LAK on r²SCAN geometries run on InGaZnO4 in a low-density amorphous state at 5.53 g/cm³, Ga atom (bonded to 4 O; 2.92 Å from the defect) at an O vacancy (charge 0; the missing O was bonded to 2 In and 1 Ga; nearest metals Ga at 1.8 Å, In at 1.8 Å, In at 2.7 Å, Ga at 2.9 Å and Zn at 3.3 Å) (remark: such values missed their lab check; a learned potential made the glass) finished: ⁷¹Ga quadrupole coupling constant (C_Q) = 13.0 MHz
LAK on r²SCAN geometries run on non-crystalline In-Ga oxide of metal composition In:Ga = 3:1, Ga atom (bonded to 5 O; to 4 O without the defect; 3.01 Å from the defect) at interstitial H (charge -1; as a hydroxyl; nearest metals Ga at 2.5 Å, In at 2.6 Å, In at 2.9 Å, Ga at 3.0 Å and In at 3.1 Å) (remark: such values missed their lab check; a learned potential made the glass; metals trap two of the electrons, and in HSE06 such forms are almost never as stable as charge +1) finished: ⁷¹Ga quadrupole coupling constant (C_Q) = 9.8 MHz
LAK on r²SCAN geometries run on amorphous InGaZnO_x (In/Ga/Zn molar ratio 3/1/1), Ga atom (bonded to 4 O at 1.82 to 1.90 Å), defect-free quenched configuration #3 (remark: such values missed their lab check; a learned potential made the glass) finished: ⁷¹Ga quadrupole coupling constant (C_Q) = 29.9 MHz
LAK on r²SCAN geometries run on Ga2O3 (amorphous), Ga atom (bonded to 5 O at 1.89 to 2.11 Å), defect-free quenched configuration #3 (remark: such values missed their lab check; a learned potential made the glass) finished: ⁷¹Ga quadrupole coupling constant (C_Q) = 18.4 MHz
HSE06 on r²SCAN geometries run on amorphous InGaZnO_x (In/Ga/Zn molar ratio 1/1/2), Ga atom (bonded to 4 O; 3.61 Å from the defect) at an O vacancy holding two H (charge 0; as two H on metals; the missing O was bonded to 1 In and 3 Zn; nearest metals Zn at 1.8 Å, In at 2.1 Å, Zn at 2.1 Å, Zn at 2.6 Å and Zn at 3.5 Å) (remark: such values missed their lab check; a learned potential made the glass) finished: ⁷¹Ga quadrupole coupling constant (C_Q) = -15.5 MHz
HSE06 on r²SCAN geometries run on amorphous In-Ga-Zn oxide (In:Ga:Zn = 2:1:1), Ga atom (bonded to 5 O; 3.77 Å from the defect) at an O vacancy holding one H (charge +1; as H on metal; the missing O was bonded to 3 In and 1 Zn; nearest metals In at 1.9 Å, In at 2.2 Å, In at 2.3 Å, Ga at 3.5 Å and Zn at 3.5 Å) (remark: such values missed their lab check; a learned potential made the glass; includes a lasting rearrangement of the glass) finished: ⁷¹Ga quadrupole coupling constant (C_Q) = 18.9 MHz
DFT-r2SCAN run on non-crystalline Ga-Zn oxide of metal composition Ga:Zn = 2:1, Ga atom (bonded to 4 O at 1.83 to 1.86 Å), defect-free quenched configuration #1 (remark: such values missed their lab check; a learned potential made the glass) finished: ⁷¹Ga quadrupole coupling constant (C_Q) = -9.5 MHz, ηQ = 0.21
DFT-r2SCAN run on amorphous InGaZnO_x (In/Ga/Zn molar ratio 1/2/1), Ga atom (bonded to 4 O; 2.79 Å from the defect) at interstitial H (charge -1; as H on metal; nearest metals Ga at 1.6 Å, Ga at 2.4 Å, Ga at 2.7 Å, Ga at 2.8 Å and Zn at 3.4 Å) (remark: such values missed their lab check; a learned potential made the glass; usually not the lowest form at this charge) finished: ⁷¹Ga quadrupole coupling constant (C_Q) = 24.4 MHz, ηQ = 0.79
DFT-r2SCAN run on non-crystalline In-Ga oxide of metal composition In:Ga = 1:1, Ga atom (bonded to 5 O; to 4 O without the defect; 3.46 Å from the defect) at an O vacancy (charge +2; the missing O was bonded to 3 In; nearest metals In at 1.9 Å, In at 2.3 Å, In at 2.4 Å, In at 3.1 Å and Ga at 3.2 Å) (remark: such values missed their lab check; a learned potential made the glass; the sign means little, as η is near 1) finished: ⁷¹Ga quadrupole coupling constant (C_Q) = 21.7 MHz, ηQ = 0.90
r²SCAN with semicore states run on amorphous In-Ga-Zn oxide (In:Ga:Zn = 1:3:2), Ga atom (bonded to 4 O at 1.82 to 1.86 Å) (the 3rd highest in coupling of 3 such), defect-free, quenched sample 7 (remark: such values missed their lab check; a learned potential made the glass; the sign means little, as η is near 1) finished: ⁷¹Ga quadrupole coupling constant (C_Q) = -15.4 MHz
r²SCAN with semicore states run on amorphous In-Ga oxide (In:Ga = 1:5), Ga atom (bonded to 5 O at 1.85 to 2.03 Å), defect-free, quenched sample 1 (remark: such values missed their lab check; a learned potential made the glass) finished: ⁷¹Ga quadrupole coupling constant (C_Q) = -19.4 MHz
DFT-r2SCAN run on non-crystalline Ga-Zn oxide of metal composition Ga:Zn = 5:1, Ga atom (bonded to 4 O; 3.31 Å from the defect) at an O vacancy holding one H (charge -1; as H on metal; the missing O was bonded to 3 Ga; nearest metals Ga at 1.5 Å, Ga at 1.7 Å, Ga at 1.9 Å, Ga at 3.3 Å and Ga at 3.5 Å) (remark: such values missed their lab check; a learned potential made the glass; metals trap two of the electrons, and in HSE06 such forms are almost never as stable as charge +1) finished: ⁷¹Ga quadrupole coupling constant (C_Q) = 23.3 MHz, ηQ = 0.56
LAK on r²SCAN geometries run on amorphous InGaZnO_x (In/Ga/Zn molar ratio 1/4/1), Ga atom (bonded to 5 O; 2.73 Å from the defect) at interstitial H (charge +1; as a hydroxyl; nearest metals Ga at 2.5 Å, Ga at 2.5 Å, Ga at 2.7 Å, Ga at 2.7 Å and Ga at 2.8 Å) (remark: such values missed their lab check; a learned potential made the glass) finished: ⁷¹Ga quadrupole coupling constant (C_Q) = 11.8 MHz
HSE06 on r²SCAN geometries run on amorphous InGaZnO_x (In/Ga/Zn molar ratio 2/1/2), Ga atom (bonded to 5 O at 1.89 to 2.08 Å), defect-free quenched configuration #2 (remark: such values missed their lab check; a learned potential made the glass) finished: ⁷¹Ga quadrupole coupling constant (C_Q) = 14.1 MHz
r²SCAN with semicore states run on amorphous InGaZnO_x (In/Ga/Zn molar ratio 5/1/6), Ga atom (bonded to 4 O at 1.82 to 1.89 Å), defect-free quenched configuration #4 (remark: such values missed their lab check; a learned potential made the glass) finished: ⁷¹Ga quadrupole coupling constant (C_Q) = 9.6 MHz
HSE06 on r²SCAN geometries run on non-crystalline Ga-Zn oxide of metal composition Ga:Zn = 1:2, Ga atom (bonded to 4 O; 3.39 Å from the defect) at interstitial H (charge -1; as H on metal; nearest metals Zn at 1.6 Å, Zn at 1.8 Å, Zn at 2.8 Å, Zn at 3.2 Å and Ga at 3.3 Å) (remark: such values missed their lab check; a learned potential made the glass; usually not the lowest form at this charge; includes a lasting rearrangement of the glass) finished: ⁷¹Ga quadrupole coupling constant (C_Q) = 20.9 MHz